First-principles data

| Compound | Case | Functional | Remark | (1-/2-) CTL above the VBM [eV] | (1-/2-) CTL below the CBM [eV] |
|---|---|---|---|---|---|
| monoclinic HfO2 | Ir_Hf defect, net magnetization 0 μB (q = -1), 1 μB (q = -2) | DFT-HSE06 | one charge is never the lowest (negative U) | 4.74 | 0.98 |